crystal; space group; system; theory; calculated minimum vertical band gap [eV]; observed
LuBiC₃N₆; No. 146; -1% biaxial strain in the (0001) plane; DFT (PBEsol); 2.765; -
NaBiTi2O6; C2/m; -; TASK; 3.728; Na0.5Bi0.5TiO3 (alloy, R3c): optical gap = 3.03 eV (ceramic, UV-visible)
Al₅N₃O₃; No. 25; -; HSE12; 5.689; -
KNaSrCaCl₆; No. 146; -; HSE06 hybrid DFT; 6.719; -
AlB₂N₃; No. 8; -; r2SCAN+rVV10; 3.504; -
SnAt2; R-3m; -; AM05; 1.032; -
C₅H₅NTe₃; No. 2; -; rVV10; 0.354; -
LiNbO3-type zinc tin trioxide; -; +0.75% biaxial strain in the (11-20) plane; r2SCAN meta-GGA; 1.875; unstrained ZnSnO3 (R3c): band gap = 3.4 eV